Calculated properties

With PBEsol, we obtain for Ti diffusion along the coincidence interface of Cu(111) with Ru(0001) (matched at 13:12 surface cells, rotated by 16.1°, Ru strained by -2.7% and -2.7%) (remark: the same calculation in r2SCAN missed its lab check; an idealized interface) a Ti_Cu–V_Cu pair migration barrier along [-101] of 0.79 eV and a Ti_Cu–V_Cu pair migration barrier along [1-21] of 0.79 eV.